zirconium disulphide (ZrS<sub>2</sub>), 2D sheet, uniaxial strain of +4% parallel to the shortest primitive vector, no Poisson relaxation / DFT-HSE06 / electron affinity: 4.88 eV
GST-124 (GeSb<sub>2</sub>Te<sub>4</sub>), 2D sheet / rev-vdW-DF2 (remark: doubtful) / electron affinity: 4.41 eV
CdMgBr<sub>4</sub>, 2D sheet / DFT-HSE06 / electron affinity: 3.46 eV
CaZnCl<sub>4</sub>, 2D sheet, strained +1.5% along both in-plane axes / HSE06@PBE / electron affinity: 3.53 eV
HfSTe, sheet, +0.5% biaxial strain in its plane / DFT-PBE (remark: doubtful) / electron affinity: 4.62 eV
HgZnBr<sub>4</sub>, 2D sheet / DFT-PBE / electron affinity: 4.71 eV
In<sub>5</sub>GaTe<sub>2</sub>Se<sub>4</sub>, 2D sheet / HSE06+D3(BJ) (remark: doubtful) / electron affinity: 4.06 eV
HfSeTe, 2D sheet / DFT-r2SCAN / electron affinity: 4.73 eV
In<sub>4</sub>Se<sub>3</sub>S, 2D sheet / DFT-r2SCAN (remark: doubtful) / electron affinity: 4.33 eV
Al4Te2SeS, sheet / DFT (LDA) (remark: doubtful) / electron affinity: 4.05 eV
magnesium diiodide (MgI<sub>2</sub>), 2D sheet, +1.6% in-plane uniaxial strain perpendicular to the shortest lattice vector, other dimensions fixed / vdW-DF-cx / electron affinity: 2.56 eV
hafnium(IV) selenide (HfSe<sub>2</sub>), 2D sheet / DFT-PBEsol / electron affinity: 5.03 eV